Calculated properties

Task: estimate the HSE06 + SOC result for holes in Cs2Ge2Hg3S8 (P-1).
Answer: Seebeck coefficient at 300 K (doping 1e+18 per cm³) 635 μV/K, Seebeck coefficient at 300 K (doping 1e+19 per cm³) 438 μV/K, Seebeck coefficient at 300 K (doping 1e+20 per cm³) 252 μV/K and Seebeck coefficient at 300 K (doping 1e+21 per cm³) 101 μV/K

Task: estimate the r2SCAN + SOC result for electrons in the conduction band of Ca2In2S5 (P-3m1).
Answer: Seebeck coefficient at 300 K (doping 1e+18 per cm³) -317 μV/K, Seebeck coefficient at 300 K (doping 1e+19 per cm³) -141 μV/K and Seebeck coefficient at 300 K (doping 1e+20 per cm³) -38 μV/K

Q: What does r2SCAN + SOC give for holes in Sr3Y(BO3)3 (R-3) (remark: The holes are so heavy that they may hop rather than move in bands, which the calculation assumes)?
A: The Seebeck coefficient at 300 K (doping 1e+18 per cm³) is 783 μV/K, the Seebeck coefficient at 300 K (doping 1e+19 per cm³) is 584 μV/K, the Seebeck coefficient at 300 K (doping 1e+20 per cm³) is 386 μV/K and the Seebeck coefficient at 300 K (doping 1e+21 per cm³) is 183 μV/K.

Task: estimate the HSE06 + SOC result for holes in AsAuO4 (C2/c).
Answer: Seebeck coefficient at 300 K (doping 1e+18 per cm³) 691 μV/K, Seebeck coefficient at 300 K (doping 1e+19 per cm³) 493 μV/K, Seebeck coefficient at 300 K (doping 1e+20 per cm³) 303 μV/K and Seebeck coefficient at 300 K (doping 1e+21 per cm³) 154 μV/K

Task: estimate the HSE06 + SOC result for holes in Bi2O4Zn (C2/m).
Answer: Seebeck coefficient at 300 K (doping 1e+18 per cm³) 504 μV/K, Seebeck coefficient at 300 K (doping 1e+19 per cm³) 308 μV/K, Seebeck coefficient at 300 K (doping 1e+20 per cm³) 136 μV/K and Seebeck coefficient at 300 K (doping 1e+21 per cm³) 58 μV/K

Q: What does HSE06 + SOC give for electrons in the conduction band of Ba3Ga2N4 (Pnna)?
A: The Seebeck coefficient at 300 K (doping 1e+18 per cm³) is -370 μV/K, the Seebeck coefficient at 300 K (doping 1e+19 per cm³) is -183 μV/K and the Seebeck coefficient at 300 K (doping 1e+20 per cm³) is -56 μV/K.

Q: What does r2SCAN + SOC give for holes in F7PSn (P1) (remark: The holes are so heavy that they may hop rather than move in bands, which the calculation assumes)?
A: The Seebeck coefficient at 300 K (doping 1e+18 per cm³) is 712 μV/K, the Seebeck coefficient at 300 K (doping 1e+19 per cm³) is 513 μV/K, the Seebeck coefficient at 300 K (doping 1e+20 per cm³) is 316 μV/K and the Seebeck coefficient at 300 K (doping 1e+21 per cm³) is 122 μV/K.

Task: estimate the r2SCAN + SOC result for holes in PRhSb (P2_1/c) (remark: The undoped crystal's own electrons and holes change the coefficient by 10 μV/K or more up to 10¹⁸ per cm³ at 600 K and up to 10¹⁹ at 900 K, and the second set's often at heavier doping and lower temperature too. Those values hang on the gap, and on giving electrons and holes the same relaxation time. r2SCAN usually makes a gap too narrow. HSE06 gives these bands a gap of 0.71 eV).
Answer: Seebeck coefficient at 300 K (doping 1e+18 per cm³) 469 μV/K, Seebeck coefficient at 300 K (doping 1e+19 per cm³) 285 μV/K, Seebeck coefficient at 300 K (doping 1e+20 per cm³) 152 μV/K and Seebeck coefficient at 300 K (doping 1e+21 per cm³) 52 μV/K

Q: What does HSE06 + SOC give for electrons in the conduction band of BBaBiO4 (Pnma)?
A: The Seebeck coefficient at 300 K (doping 1e+18 per cm³) is -598 μV/K, the Seebeck coefficient at 300 K (doping 1e+19 per cm³) is -402 μV/K, the Seebeck coefficient at 300 K (doping 1e+20 per cm³) is -225 μV/K and the Seebeck coefficient at 300 K (doping 1e+21 per cm³) is -105 μV/K.

Q: What does HSE06 + SOC give for holes in Ba2Bi2O5 (P4/mmm)?
A: The Seebeck coefficient at 300 K (doping 1e+18 per cm³) is -23 μV/K, the Seebeck coefficient at 300 K (doping 1e+19 per cm³) is -20 μV/K and the Seebeck coefficient at 300 K (doping 1e+20 per cm³) is 18 μV/K.

Q: What does r2SCAN + SOC give for holes in SrTiO3 (P4mm)?
A: The Seebeck coefficient at 300 K (doping 1e+18 per cm³) is 672 μV/K, the Seebeck coefficient at 300 K (doping 1e+19 per cm³) is 475 μV/K, the Seebeck coefficient at 300 K (doping 1e+20 per cm³) is 289 μV/K and the Seebeck coefficient at 300 K (doping 1e+21 per cm³) is 140 μV/K.

Task: estimate the r2SCAN + SOC result for electrons in the conduction band of Al3GaP4 (P-43m).
Answer: Seebeck coefficient at 300 K (doping 1e+18 per cm³) -520 μV/K, Seebeck coefficient at 300 K (doping 1e+19 per cm³) -323 μV/K, Seebeck coefficient at 300 K (doping 1e+20 per cm³) -139 μV/K and Seebeck coefficient at 300 K (doping 1e+21 per cm³) -38 μV/K

Task: estimate the HSE06 + SOC result for electrons in the conduction band of MoSeS (molybdenum sulfoselenide) (P-3m1).
Answer: Seebeck coefficient at 300 K (doping 1e+18 per cm³) -593 μV/K, Seebeck coefficient at 300 K (doping 1e+19 per cm³) -396 μV/K, Seebeck coefficient at 300 K (doping 1e+20 per cm³) -210 μV/K and Seebeck coefficient at 300 K (doping 1e+21 per cm³) -83 μV/K

Task: estimate the r2SCAN + SOC result for holes in H4K2Pd (I4/mmm) (remark: The holes are so heavy that they may hop rather than move in bands, which the calculation assumes).
Answer: Seebeck coefficient at 300 K (doping 1e+18 per cm³) 801 μV/K, Seebeck coefficient at 300 K (doping 1e+19 per cm³) 602 μV/K, Seebeck coefficient at 300 K (doping 1e+20 per cm³) 404 μV/K and Seebeck coefficient at 300 K (doping 1e+21 per cm³) 209 μV/K

Task: estimate the HSE06 + SOC result for holes in GaGeTe (R-3m).
Answer: Seebeck coefficient at 300 K (doping 1e+18 per cm³) 328 μV/K, Seebeck coefficient at 300 K (doping 1e+19 per cm³) 154 μV/K and Seebeck coefficient at 300 K (doping 1e+20 per cm³) 47 μV/K

Task: estimate the r2SCAN + SOC result for electrons in the conduction band of O5SeW (Cc).
Answer: Seebeck coefficient at 300 K (doping 1e+18 per cm³) -760 μV/K, Seebeck coefficient at 300 K (doping 1e+19 per cm³) -561 μV/K, Seebeck coefficient at 300 K (doping 1e+20 per cm³) -364 μV/K and Seebeck coefficient at 300 K (doping 1e+21 per cm³) -165 μV/K

Q: What does HSE06 + SOC give for electrons in the conduction band of MgZrO3 (magnesium zirconium trioxide) (R3c)?
A: The Seebeck coefficient at 300 K (doping 1e+18 per cm³) is -750 μV/K, the Seebeck coefficient at 300 K (doping 1e+19 per cm³) is -552 μV/K, the Seebeck coefficient at 300 K (doping 1e+20 per cm³) is -355 μV/K and the Seebeck coefficient at 300 K (doping 1e+21 per cm³) is -167 μV/K.

Task: estimate the HSE06 + SOC result for electrons in the conduction band of HfS8Zr3 (R-3m).
Answer: Seebeck coefficient at 300 K (doping 1e+18 per cm³) -528 μV/K, Seebeck coefficient at 300 K (doping 1e+19 per cm³) -335 μV/K, Seebeck coefficient at 300 K (doping 1e+20 per cm³) -163 μV/K and Seebeck coefficient at 300 K (doping 1e+21 per cm³) -46 μV/K

Task: estimate the HSE06 + SOC result for holes in O20Sn9Ti (C2/m).
Answer: Seebeck coefficient at 300 K (doping 1e+18 per cm³) 546 μV/K, Seebeck coefficient at 300 K (doping 1e+19 per cm³) 349 μV/K, Seebeck coefficient at 300 K (doping 1e+20 per cm³) 166 μV/K and Seebeck coefficient at 300 K (doping 1e+21 per cm³) 45 μV/K

Task: estimate the HSE06 + SOC result for electrons in the conduction band of CsSnF3 (cesium trifluorostannate) (Pnma).
Answer: Seebeck coefficient at 300 K (doping 1e+18 per cm³) -603 μV/K, Seebeck coefficient at 300 K (doping 1e+19 per cm³) -406 μV/K, Seebeck coefficient at 300 K (doping 1e+20 per cm³) -214 μV/K and Seebeck coefficient at 300 K (doping 1e+21 per cm³) -73 μV/K

Q: What does r2SCAN + SOC give for electrons in NbVO5 (Pnma)?
A: The Seebeck coefficient at 300 K (doping 1e+18 per cm³) is -508 μV/K, the Seebeck coefficient at 300 K (doping 1e+19 per cm³) is -313 μV/K, the Seebeck coefficient at 300 K (doping 1e+20 per cm³) is -139 μV/K and the Seebeck coefficient at 300 K (doping 1e+21 per cm³) is -45 μV/K.

Task: estimate the r2SCAN + SOC result for electrons in Sr(OH)2·H2O (Pmc21).
Answer: Seebeck coefficient at 300 K (doping 1e+18 per cm³) -405 μV/K, Seebeck coefficient at 300 K (doping 1e+19 per cm³) -214 μV/K and Seebeck coefficient at 300 K (doping 1e+20 per cm³) -69 μV/K

Task: estimate the HSE06 + SOC result for electrons in rock-salt NaF (Fm-3m).
Answer: Seebeck coefficient at 300 K (doping 1e+18 per cm³) -421 μV/K, Seebeck coefficient at 300 K (doping 1e+19 per cm³) -229 μV/K and Seebeck coefficient at 300 K (doping 1e+20 per cm³) -77 μV/K

Q: What does r2SCAN + SOC give for holes in GeHg2O4 (Fddd) (remark: The undoped crystal's own electrons and holes change the coefficient by 10 μV/K or more up to 10¹⁸ per cm³ at 900 K, and the second set's often at heavier doping and lower temperature too. Those values hang on the gap, and on giving electrons and holes the same relaxation time. r2SCAN usually makes a gap too narrow. HSE06 gives these bands a gap of 2.47 eV)?
A: The Seebeck coefficient at 300 K (doping 1e+18 per cm³) is 787 μV/K, the Seebeck coefficient at 300 K (doping 1e+19 per cm³) is 588 μV/K, the Seebeck coefficient at 300 K (doping 1e+20 per cm³) is 391 μV/K and the Seebeck coefficient at 300 K (doping 1e+21 per cm³) is 197 μV/K.